Calculated properties

Formula & System & Functional & δ$_{DW}$ (2ξ of tanh profile) [Å] \\
\hline
180° domain wall on (10-10) in R3c LiTaO$_3$ & the X wall & DFT-r2SCAN & 2.2 \\